DFT results

- gas-phase ion-pair process e⁻ + V(NH2)2 → V(NH2)⁺ + NH2⁻ + e⁻: r2SCAN-D4//ωB97X-D3(BJ) (remark: not checked against measurements) thermodynamic threshold (T = 0 K) 9.78 eV
- gas-phase ion-pair formation e⁻ + InMe(nPr) → In(nPr)⁺ + CH3⁻ + e⁻: PBE0-D3(BJ)//ωB97X-D3(BJ) (remark: not checked against measurements) thermodynamic threshold (T = 0 K) 8.00 eV
- the gas-phase dissociative electron attachment e⁻ + CHFClI → CHFCl + I⁻: CCSD(T)//ωB97X-D3(BJ) (remark: not checked against measurements) thermodynamic threshold (T = 0 K) -0.90 eV
- Br⁺ fragment ion production via e⁻ + FeBr2(CO)4 → FeBr(CO)4 + Br⁺ + 2e⁻ in the gas phase: ωB97M-V//ωB97X-D3(BJ) (remark: not checked against measurements; the double hybrid and the other functionals disagree) thermodynamic threshold (T = 0 K) 13.92 eV
- Cl⁺ fragment ion production via e⁻ + MoCl5(NCO) → MoCl4(NCO) + Cl⁺ + 2e⁻ in the gas phase: B2GP-PLYP-D3(BJ)//ωB97X-D3(BJ) (remark: not checked against measurements) thermodynamic threshold (T = 0 K) 14.62 eV
- gas-phase dissociative electron attachment e⁻ + AlMe2(SiCl3) → AlMe(SiCl3)⁻ + CH3: CCSD(T)//ωB97X-D3(BJ) (remark: not checked against measurements) thermodynamic threshold (T = 0 K) 1.28 eV
- the gas-phase ion-pair formation e⁻ + SiHMeCl → SiMeCl⁺ + H⁻ + e⁻: B2GP-PLYP-D3(BJ)//ωB97X-D3(BJ) (remark: not checked against measurements) thermodynamic threshold (T = 0 K) 10.38 eV
- the gas-phase dissociative ionization e⁻ + ICl → I + Cl⁺ + 2 e⁻: r2SCAN-D4//ωB97X-D3(BJ) (remark: not checked against measurements) thermodynamic threshold (T = 0 K) 15.13 eV
- O⁺ fragment ion production via e⁻ + ReO3F → ReO2F + O⁺ + 2e⁻ in the gas phase: r2SCAN-D4//ωB97X-D3(BJ) (remark: not checked against measurements) thermodynamic threshold (T = 0 K) 20.09 eV
- Br⁺ fragment ion production via e⁻ + NFBr2 → NFBr + Br⁺ + 2e⁻ in the gas phase: r2SCAN-D4//ωB97X-D3(BJ) (remark: not checked against measurements) thermodynamic threshold (T = 0 K) 12.88 eV
- process e⁻ + PdO(OH) → PdO + OH⁻ (dissociative attachment, gas phase): CCSD(T)//ωB97X-D3(BJ) (remark: not checked against measurements) thermodynamic threshold (T = 0 K) 1.08 eV
- the gas-phase dissociative ionization e⁻ + InCl2(PH3) → InCl(PH3)⁺ + Cl + 2 e⁻: r2SCAN-D4//ωB97X-D3(BJ) (remark: not checked against measurements) thermodynamic threshold (T = 0 K) 10.45 eV